First-principles data

The removal of one surface atom as YF3(g) on fluorinated bixbyite Y2O3(111), with 3.1 bridging F per nm², after adsorbing 2.1 HF per nm² (1.94 nm² cell) was studied in HSE06//r2SCAN+rVV10 (remark: not checked against measurements; an upper bound), where its removal energy at the easiest site found, with any ligands taken from the surface equals 6.87 eV.

Within r2SCAN meta-GGA, Eu-substituted polar orthorhombic ZrO2 with Eu on 12.5% of cation sites and 3.12% of the O sites vacant to compensate it (stress-free, one quasi-random Zr28Eu4O62 cell, single domain, axis 1 the long one and 3 along the polarization as counted from fluorite) (remark: not checked against measurements; a more distorted form of the stress-free polar phase is lower; functionals disagree widely) is found to have a d33 piezoelectric coefficient of -1.5 pm/V and a d33,f (clamped film, along c) of -2.42 pm/V.

An iron dopant on a carbon site in 4H-carborundum (4H polytype, quasi-cubic (k) C site, charge +1, 1 unpaired electron, Fe relaxed off the site, like an interstitial beside a vacancy, no free-carrier scattering, 1e20 defects/cm³) was studied in r2SCAN + T-matrix and Boltzmann transport (remark: this method missed its lab check on dopants that give free carriers; the defect's scattering is probably a little low; leaves out scattering by the defect's spin or reorientation; may not be converged in the phonon mesh), where its phonon thermal conductivity normal to the c-axis at room temperature equals 151 W m-1 K-1 and its κL ∥ c at room temperature equals 138 W m-1 K-1.

Within PBEsol on HSE06 geometries, a silicon dopant on a zirconium site neighboring a nitrogen dopant on an oxygen site in monoclinic zirconium(IV) oxide (P21/c, monoclinic) (charge +2, spin 1/2, on the O site with 3 Zr at a mean 2.09 Å, about C1 symmetry, nucleus: Zr with 7 O at 2.04 to 2.33 Å, 4.4 Å from the atom with the most spin) is found to have a ⁹¹Zr quadrupole coupling constant CQ of -33.2 MHz and a site spin magnetisation (Voronoi-cell integration) of 0.005 electrons.

Within DFT (PBEsol), interstitial O at the (112)[1-10] symmetric tilt grain boundary in C11b MoSi2 (one solute atom per 0.82 nm²) (remark: not checked against measurements) is found to have an interstitial segregation energy from bulk MoSi2 at the lowest-energy segregation site (negative if exothermic) of -1.81 eV.

Ge on Zn's site in zinc-blende ZnS (F-43m) (net spin 1 μB at charge +1 and 0 μB at charge 0) was studied in HSE06 + one-dimensional multiphonon theory (remark: other routes probably dominate; such values missed their lab check badly, and real capture can be far faster), where its direct non-radiative multiphonon capture cross-section for holes at room temperature, defect initially in charge state 0 equals 1.4e-24 cm², its direct non-radiative multiphonon capture cross-section for holes at 450 K, defect initially in charge state 0 equals 5.2e-23 cm² and its hole capture coefficient Cp at room temperature by direct multiphonon capture, initial charge state 0 equals 1.6e-17 cm³/s.

I-doped InGaZnO4 (R3m, 1.56% of O sites, 7.7×10²⁰ cm⁻³) (crystal with Ga and Zn in separate layers, periodic array of neutral dopants, site beside 1 Ga and 3 Zn, at the undoped r2SCAN lattice, no spin-orbit coupling) was studied in r2SCAN meta-GGA (remark: the same calculation in HSE06 missed its lab check), where its calculated dopant-induced band-gap change ΔEg between host-derived band edges equals 0.000 eV.

Within HSE06 hybrid DFT, a chromium dopant on a silicon site in sinoite (disilicon dinitride oxide) (charge -1, spin 3/2, about C1 symmetry, nucleus: Si with 1 O at 1.63 Å and 3 N at 1.67 to 1.74 Å, 3.06 Å from the atom with the most spin) (remark: the isotropic part lacks core polarization) is found to have a ²⁹Si principal hyperfine coupling constant (smallest in magnitude) of -6.57 MHz, a ²⁹Si A-tensor principal component of second-largest magnitude of -6.85 MHz and a largest-magnitude principal value of the ²⁹Si hyperfine tensor of -9.08 MHz.

A copper dopant on a tin site in cassiterite (tin(IV) oxide) (charge -1, 2 unpaired electrons, no free-carrier scattering, 1e20 defects/cm³, averaged over directions) was studied in r2SCAN + T-matrix and Boltzmann transport (remark: this method missed its lab check on dopants that give free carriers; the defect's scattering is probably a little low; leaves out scattering by the defect's spin or reorientation), where its lattice thermal conductivity at room temperature with a boundary scattering length of 20 nm equals 11.0 W m-1 K-1, its lattice thermal conductivity at room temperature with a boundary scattering length of 100 nm equals 20.3 W m-1 K-1 and its lattice thermal conductivity at room temperature with a boundary scattering length of 1000 nm equals 31.9 W m-1 K-1.

Within DD-PBE0 on HSE06 geometries, Ge on C's site next to interstitial C in C (Fd-3m) (charge +1, spin 1/2, about C1 symmetry, nucleus: C with 4 C at 1.50 to 1.56 Å, 2.28 Å from the atom with the most spin) is found to have an A_iso(¹³C) of 30.5 MHz, a b(¹³C) (where A∥ = a + 2b) of 5.09 MHz and a site spin magnetisation (Voronoi-cell integration) of 0.038 electrons.

Within HSE06 hybrid DFT, selenium on a lattice site neighboring indium on a lattice site in diamond cubic elemental silicon (in its lowest form at each charge) is found to have a formation energy relative to the unstrained crystal at -1.5% hydrostatic volume strain, charge +1, Fermi energy at the valence band edge of 149 meV, a formation energy relative to the unstrained crystal at +1.5% hydrostatic volume strain, charge +1, Fermi energy at the valence band edge of -146 meV, a ΔEf at -2% biaxial strain in the (001) plane, lowest-energy defect orientation, q = +1, EF = E_VBM of 331 meV, a ΔEf at +2% biaxial strain in the (001) plane, lowest-energy defect orientation, q = +1, EF = E_VBM of -90 meV, an E_form(ε = -1%) − E_form(ε = 0), uniaxial σ ∥ [110], q = +1, EF = EV, lowest-energy orientation of 125 meV and an E_form(ε = +1%) − E_form(ε = 0), uniaxial σ ∥ [110], q = +1, EF = EV, lowest-energy orientation of -24 meV.

Within r2SCAN+rVV10, a wurtzite Al0.67Sc0.33N(0001) film sandwiched between Ti-terminated TiN(111) electrodes under short-circuit conditions (8 cation planes thick, ordered alloy with zigzag chains of the rarer cation, rock-salt TiN strained to fit the film, abrupt single-domain model, polarized from bottom to top, with one added N atom in the layer of cation plane 7 from the bottom, one per 55 Å², neutral cell, planes counted from the interface that the polarization points away from) (remark: not checked against measurements; the electrode is strained by up to 5.6%; the defect may be spread over several sites) is found to have a g(EF) for cation layer 7 of 0.0051 per eV per cation and a g(EF) for cation layer 8 of 0.028 per eV per cation.

Within r2SCAN meta-GGA, an O atom (bonded to 1 In and 2 Ga; 2.53 Å from the defect) at interstitial H (charge -1; as H on metal; nearest metals Ga at 1.6 Å, In at 2.5 Å, In at 2.8 Å, In at 3.0 Å and Ga at 3.2 Å) in amorphous ternary oxide containing indium and gallium in a mole ratio of 2 to 1 (remark: not checked against measurements; a learned potential made the glass; usually not the lowest form at this charge; without the cell's charged background, about 0.2 eV higher per unit of positive charge; with the core hole its sign may differ) is found to have an initial-state O 1s core-level shift (CLS) from the mean O binding energy in the defect-free film of 0.01 eV and a defect-induced initial-state shift in the O 1s binding energy of the same atom of -0.65 eV.

Within ωB97M-V//ωB97X-D3(BJ), the gas-phase proton-transfer reaction Ga(CH3)2F + HF → Ga(CH3)F2 + CH4 is found to have an Eckart tunnelling factor κ at 100 °C for the highest TS of 2.1, an Eckart tunnelling factor κ at 200 °C for the highest TS of 1.6, an Eckart tunnelling factor κ at 300 °C for the highest TS of 1.3 and an Eckart tunnelling factor κ at 400 °C for the highest TS of 1.2.

Within LAK on r2SCAN geometries, an In atom (bonded to 5 O; 3.90 Å from the defect) at interstitial H (charge +1; as a hydroxyl; nearest metals In at 2.5 Å, In at 2.6 Å, In at 2.7 Å, In at 2.8 Å and In at 3.2 Å) in amorphous ternary oxide containing indium and zinc in a mole ratio of 5 to 1 (remark: such values missed their lab check, which had only other elements; a learned potential made the glass) is found to have a QCC C_Q for In-115 of -175 MHz.

Within r2SCAN on r2SCAN+rVV10 geometries, a Zn atom (in C2H5Zn; bonded to C, and to 3 Ni of the surface) of the adsorbed product of the step ZnEt2 → ZnEt* + Et* on clean (111) surface of nickel (coverage 1.20 per nm²) (remark: the product may have lower forms) is found to have a Bader charge on Zn in the ground state of 0.50 e, a final-state partial charge on Zn from Bader analysis, including the charge of the core hole of 0.81 e and an adsorbate Bader electron gain in the core-hole state (overstates charge transfer) of 0.76.

Within r2SCAN+rVV10 on rescaled r2SCAN geometries, I bound to the Al vacancy in cubic NiAl (nickel monoaluminide) (Pm-3m, cubic) (remark: not checked against measurements; the lowest interstitial has a host atom off its site, which may take a high barrier to reach; the small cell strains the interstitial, raising its energy; the lone vacancy reconstructs, with one Ni atom moved from its own site to a site of Al) is found to have a log10 of the vacancy-to-host-atom ratio at which half of the iodine is trapped at 100 °C of -93.9, a log10 of the vacancy-to-host-atom ratio at which half of the iodine is trapped at 400 °C of -51.0 and a log10 of the vacancy-to-host-atom ratio at which half of the iodine is trapped at 800 °C of -31.0.

Within DD-r2SCAN, a chromium dopant on an aluminum site in zinc-blende aluminium arsenide (F-43m, cubic) (net spin 2 μB at charge +1 and 3 μB at charge 0) (remark: may be a broken-symmetry spin state) is found to have an offset ΔQ of the potential energy curve minima for charge states +1 and 0 of 2.38 amu^½ Å and a maximum atomic displacement between charge states +1 and 0 of 0.12 Å.

An oxygen dopant on a phosphorus site neighboring a nitrogen dopant on a phosphorus site in zinc-blende indium monophosphide (charge +1, Cs symmetry, local vibrational mode: the highest of 6, mainly a stretch of In-N) was studied in PBEsol at r2SCAN's lattice (remark: the structure may be metastable in r2SCAN), where its harmonic wavenumber for a supercell of 64 lattice sites with single-k-point sampling equals 470 cm^-1.

Within r2SCAN+rVV10, an orthorhombic (Pca2_1) HfO2(001) ferroelectric capacitor with Ti-terminated TiN(111) electrodes at zero bias (8 cation planes thick, rock-salt TiN strained to fit the film, abrupt single-domain model, polarization counted from cubic fluorite, with 1/2 O removed and 1/2 N added for each outermost cation at its top interface, polarized away from the top interface, at the interface that the polarization points away from) (remark: not checked against measurements) is found to have a 2D density of O(film)···Ti(electrode) close contacts of 11.5 per nm², a shortest O(film)–Ti(electrode) distance of 2.07 Å, an average length of interfacial contacts between O atoms of the film and Ti atoms of the electrode of 2.13 Å, a 2D density of N(film)···Ti(electrode) close contacts of 11.5 per nm², a shortest N(film)–Ti(electrode) distance of 2.09 Å and an average length of interfacial contacts between N atoms of the film and Ti atoms of the electrode of 2.11 Å.

interstitial O near the interface of Al2O3 on 4H-SiC(0001) (0.4 Å into the amorphous Al2O3 from interface 2, the C face, (000-1), of 4H-SiC against Al2O3, bonded to 1 C + 2 Si at charge +2, bonded to 1 Al + 1 C at charge -2) was studied in HSE06 hybrid DFT (remark: one site in one model; a metastable level; includes a wider rearrangement of the stack; involves a charge that breaks a bond of the interface's own; not converged with the cell's size; this method missed its lab check; includes rebonding), where its total mass-weighted displacement, 0/-1 equals 11.6 amu^½ Å.

Within r2SCAN meta-GGA, Al on Ga's site next to Zr on Ga's site in beta-Ga2O3 (C2/m) (charge +1, on the Ga site with 6 O at 1.94 to 2.07 Å, atom: O with 1 Ga at 1.87 Å, 1 Al at 1.91 Å and 1 Zr at 2.02 Å, 1.9 Å from the defect) is found to have a ground-state Bader charge of O of -1.39 e and a Bader charge difference Δq of O (defective minus pristine crystal) of -0.09 e.

Within r2SCAN+rVV10, the 8-formula-unit PbTiO3 perovskite supercell with 2 Zr substituted for Ti (one quasi-random cell, stress-free, space group P4mm, pseudocubic axes a ≤ b ≤ c) (remark: not checked against measurements; functionals give different forms of the perovskite cell; the cell is polar, so this may be a frozen ferroelectric's response; includes local shifts around the defects) is found to have an ionic polarization calculated from formal charges of 61.1 μC/cm².

the reactant complex of the gas-phase ligand exchange Hf(N(CH3)2)3Cp + AlCl3 → Hf(N(CH3)2)3Cl + AlCpCl2 (singlet) was studied in r2SCAN-D4//ωB97X-D3(BJ) (remark: not checked against measurements), where its enthalpy at 298 K with respect to the infinitely separated reactants equals -183.0 kJ/mol.